First-principles data

Task: estimate the r2SCAN+rVV10 result for a surface Co atom (bonded to H and 7 Si, and to Al of the adsorbate; 0.4 Å below the adsorbate-free surface's top heavy atom) beside reacted AlHMe2 (split into CH3Al (on Co and Si), H (on Co and Si) and CH3 (on Si)) on clean CoSi$_2$(111) surface with Si–Co–Si trilayer termination (coverage 0.91 per nm²) (remark: other products may be lower).
Answer: Co-H bond distance 1.59 angstrom, smallest bonded Co–Si distance 2.27 angstrom, maximum Co–Si bond length 2.48 angstrom and bond length between surface Co and adsorbate Al 2.70 angstrom

Q: What does r2SCAN+rVV10 give for a surface Co atom (bonded to H and 9 Co; level with the adsorbate-free surface's top heavy atom; one of 2 alike) beside reacted PH3 (split into PH2 (on Co) and H (on Co)) on bare Co(0001) (coverage 1.19 per nm²) (remark: other products may be lower)?
A: The Co-H bond distance is 1.76 angstrom, the smallest bond length d(Co–Co) is 2.41 angstrom and the Co-Co bond length (max) is 2.48 angstrom.